Computed values

crystal, space group, system, functional, result, experiment
TiMoMn4, F-43m, "Fe substituting for Mn, 1 in 16", PET-OMat-S (machine-learned potential), substitution energy 0.14 eV, -
In3Ga2P3Sb2, Cm, -, r²SCAN+D4, orientationally averaged effective hole mass (harmonic average) 0.093 m₀, -
Sc3Rh2Pt, P4/mmm, "(110) surface plane, film 9.1 angstroms in thickness", SevenNet-0 (machine-learned potential), surface energy 1.24 J/m2, -
Ti6PdAu, Pm-3, "Li at the Pd position, 1/4 substitution", r2SCAN meta-GGA, cell parameter a 5.073 Å; average bond length at the dopant site (12 nearest neighbors) 2.878 Å; volumetric strain based on volume per atom 0.603 %, -
W2GeSi3, P21/m, -, HSE06 hybrid DFT, computed bandgap energy 0.00 eV, -
Ti3PtSi4, Pm, "Mo substituting for Ti (site 3 of 3), 1 in 12", r2SCAN meta-GGA, substitution energy 1.01 eV, -
Ta2VRh, P42/mmc, "Ti substituting for Ta, 1 in 16", PET-OMat-S (machine-learned potential), substitution energy -0.31 eV, -
D1a MoNi4, -, -, HSE06 hybrid DFT, electronic density of states near the Fermi level (within about 0.4 eV) 0.592 states/eV per atom; Voigt–Reuss–Hill shear modulus 93.57 GPa; polycrystalline Young's modulus (Hill) 249.0 GPa; C11 341.7 GPa; C12 179.4 GPa; C13 210.1 GPa, "Ni0.8Mo0.2 (alloy, Fm-3m): Young's modulus = 189 GPa (film, electrodeposited, 29 wt% Mo, about 6 nm grains, nanoindentation)"